Within DFT-PBEsol, a sheet of Pb2SSe (+0.5% biaxial strain in its plane) is found to have a calculated minimum direct band gap of 1.310 eV.
ordered SnSe1.25S0.75 (Cm, #8) was studied in HSE06@PBE, where its calculated minimum direct band gap equals 1.049 eV.